Computed values

CCSD(T)//ωB97M-V run on gas-phase reaction RhF3 + SiH4 → RhHF2 + SiH3F (remark: not checked against measurements; the program warned about an electronic state; a large T1 diagnostic; the reactants first form a complex; oxidative addition wasn't searched) finished: activation enthalpy at 298 K (one step, from separated reactants) = -54.5 kJ/mol
r2SCAN-D4//ωB97X-D3(BJ) run on gas-phase oxidative addition of CH3OH to IrH(PF3)3 to form IrH2(CH3O)(PF3)3 (remark: the same calculation in ωB97M-V missed its lab check on activation energies; the saddle lies below the product; strong spin-orbit coupling is left out) finished: activation enthalpy at 298 K (from separated reactants, singlet path) = 67.7 kJ/mol
PW6B95-D3(BJ)//ωB97X-D3(BJ) run on vapor-phase conversion of VCl4 and CH3 into VCl3 and CH3Cl by an abstraction mechanism (remark: the same calculation in ωB97M-V missed its lab check on activation energies) finished: activation enthalpy at 298 K (from separated reactants, triplet path) = -2.2 kJ/mol
PW6B95-D3(BJ)//ωB97X-D3(BJ) run on protonolysis reaction GeH2Cl2(g) + H2(g) → GeH3Cl(g) + HCl(g) (remark: the same calculation in ωB97M-V missed its lab check on activation energies) finished: activation enthalpy at 298 K (from separated reactants, singlet path) = 199.9 kJ/mol
PBE0-D3(BJ)//ωB97X-D3(BJ) run on protonolysis reaction Ta(CH3)3Cl2(g) + HI(g) → Ta(CH3)2Cl2I(g) + CH4(g) (remark: the same calculation in ωB97M-V missed its lab check on activation energies) finished: activation enthalpy at 298 K (from separated reactants, singlet path) = 19.4 kJ/mol
PBE0-D3(BJ)//ωB97X-D3(BJ) run on the gas-phase protolysis SiBrI3 + HI → SiI4 + HBr (remark: the same calculation in ωB97M-V missed its lab check on activation energies) finished: activation enthalpy at 298 K (from separated reactants, singlet path) = 149.0 kJ/mol
PBE0-D3(BJ)//ωB97X-D3(BJ) run on gas-phase protolysis Ru(Me-amd)2(CO)2 + (CH3)2NNH2 → Ru(CH3N(CH3)NH)(Me-amd)(CO)2 + HMe-amd, HMe-amd: N,N'-dimethylacetamidine, Me-amd: N,N'-dimethylacetamidinate (remark: the same calculation in ωB97M-V missed its lab check on activation energies; the saddle lies below the separated products) finished: activation enthalpy at 298 K (from separated reactants, singlet path) = -34.7 kJ/mol
r2SCAN-D4//ωB97X-D3(BJ) run on the gas-phase protolysis GeH2(OH)2 + H2O → GeH(OH)3 + H2 (remark: the same calculation in ωB97M-V missed its lab check on activation energies) finished: activation enthalpy at 298 K (from separated reactants, singlet path) = 128.3 kJ/mol
r2SCAN-D4//ωB97X-D3(BJ) run on homogeneous gas-phase silylation step VCl4 + SiH2Cl2 → V(SiHCl2)Cl3 + HCl (remark: not checked against measurements; spin-contaminated) finished: activation enthalpy at 298 K (from separated reactants, doublet path) = 154.5 kJ/mol
r2SCAN-D4//ωB97X-D3(BJ) run on vapor-phase conversion of WF6 and GeH3 into WF5 and GeH3F by an abstraction mechanism (remark: the same calculation in ωB97M-V missed its lab check on activation energies; the saddle lies below the separated products; strong spin-orbit coupling is left out) finished: activation enthalpy at 298 K (from separated reactants, doublet path) = -6.7 kJ/mol
ωB97M-V//ωB97X-D3(BJ) run on protonolysis reaction Ti(NH2)2Cl2(g) + NH3(g) → Ti(NH2)3Cl(g) + HCl(g) (remark: this method missed its lab check on activation energies; the saddle lies below the separated products) finished: activation enthalpy at 298 K (from separated reactants, singlet path) = 52.8 kJ/mol
PBE0-D3(BJ)//ωB97X-D3(BJ) run on the gas-phase protolysis Si(OCH3)4 + N2H4 → Si(NHNH2)(OCH3)3 + CH3OH (remark: the same calculation in ωB97M-V missed its lab check on activation energies) finished: activation enthalpy at 298 K (from separated reactants, singlet path) = 95.2 kJ/mol
PW6B95-D3(BJ)//ωB97X-D3(BJ) run on protonolysis reaction Ta(CH3)(OH)2Cl2(g) + H2O(g) → Ta(OH)3Cl2(g) + CH4(g) (remark: the same calculation in ωB97M-V missed its lab check on activation energies) finished: activation enthalpy at 298 K (from separated reactants, singlet path) = 19.0 kJ/mol
PW6B95-D3(BJ)//ωB97X-D3(BJ) run on gas-phase ligand exchange Ir(hfac)(CO)2 + SiH3N(CH3)2 → Ir(N(CH3)2)(CO)2 + SiH3OC(CF3)(CHC(CF3)(O)), hfac: hexafluoroacetylacetonate (remark: not checked against measurements; the saddle lies below the separated products; a far lower saddle may exist) finished: activation enthalpy at 298 K (from separated reactants, singlet path) = 38.7 kJ/mol
CCSD(T)//ωB97X-D3(BJ) run on the gas-phase oxygen transfer IrCl(CO)3 + N2O → IrOCl(CO)3 + N2 (remark: the same calculation in ωB97M-V missed its lab check on activation energies; part of the path wasn't followed, so the barrier may be higher; a far lower saddle may exist; its basis overbinds saddles with such heavy atoms, so the barrier is probably too low) finished: activation enthalpy at 298 K (from separated reactants, singlet path) = 178.2 kJ/mol
PBE0-D3(BJ)//ωB97X-D3(BJ) run on gas-phase protolysis WH2Cp2 + HN(CH3)2 → WH(N(CH3)2)Cp2 + H2 (remark: the same calculation in ωB97M-V missed its lab check on activation energies) finished: activation enthalpy at 298 K (from separated reactants, singlet path) = 260.0 kJ/mol
r2SCAN-D4//ωB97X-D3(BJ) run on gas-phase transfer of the ethyl ligand from CpRu(CO)2Et to SiH(CH3)3, yielding CpRu(CO)2H and Si(CH2CH3)(CH3)3 (remark: not checked against measurements; part of the path wasn't followed, so the barrier may be higher) finished: activation enthalpy at 298 K (from separated reactants, singlet path) = 175.5 kJ/mol
r2SCAN-D4//ωB97X-D3(BJ) run on gas-phase protolysis Ta((CH3)3CN)(N(CH3)2)3 + N2H4 → Ta((CH3)3CN)(N(CH3)2)2(NH2NH) + HN(CH3)2 (remark: the same calculation in ωB97M-V missed its lab check on activation energies) finished: activation enthalpy at 298 K (from separated reactants, singlet path) = -3.7 kJ/mol
PBE0-D3(BJ)//ωB97X-D3(BJ) run on ligand redistribution AlH(CH3)2(g) + SiCl(CH3)3(g) → AlH(CH3)Cl(g) + Si(CH3)4(g) (remark: not checked against measurements) finished: activation enthalpy at 298 K (from separated reactants, singlet path) = 76.7 kJ/mol
ωB97M-V//ωB97X-D3(BJ) run on the gas-phase protolysis RuClF4 + HCl → RuCl2F3 + HF (remark: this method missed its lab check on activation energies; the saddle lies below the separated products) finished: activation enthalpy at 298 K (from separated reactants, quartet path) = -31.3 kJ/mol
CCSD(T)//ωB97X-D3(BJ) run on the gas-phase protolysis Zn(C2H5)(NH2) + NH3 → Zn(NH2)2 + C2H6 (remark: the same calculation in ωB97M-V missed its lab check on activation energies; its basis overbinds saddles with such heavy atoms, so the barrier is probably too low) finished: activation enthalpy at 298 K (from separated reactants, singlet path) = 101.5 kJ/mol
PW6B95-D3(BJ)//ωB97X-D3(BJ) run on gas-phase reaction Hf(CH3O)3Cp + SiH(OSiH3)3 → HfH(CH3O)3 + Si(OSiH3)3(cyclo[CHCHCHCHCH]), second reactant: a molecular model of a hydride; surface modeled: silica (remark: not checked against measurements; the saddle lies below the separated products; another of the model's groups binds in the highest saddle, which may lie too low) finished: activation enthalpy at 298 K (from separated reactants, singlet path) = 91.1 kJ/mol
PW6B95-D3(BJ)//ωB97X-D3(BJ) run on protonolysis reaction Si(OCH3)4(g) + CH3SH(g) → Si(OCH3)3(SCH3)(g) + CH3OH(g) (remark: the same calculation in ωB97M-V missed its lab check on activation energies) finished: activation enthalpy at 298 K (from separated reactants, singlet path) = 122.6 kJ/mol
PW6B95-D3(BJ)//ωB97X-D3(BJ) run on Ru(cymene)(tmm) + CH3 → Ru(cyclo[C(CH(CH2)(CH3))CHCHC(CH3)CHCH])(tmm) + CH4 in the gas phase, cymene: p-cymene, tmm: trimethylenemethane (remark: the same calculation in ωB97M-V missed its lab check on activation energies) finished: activation enthalpy at 298 K (from separated reactants, doublet path) = 43.3 kJ/mol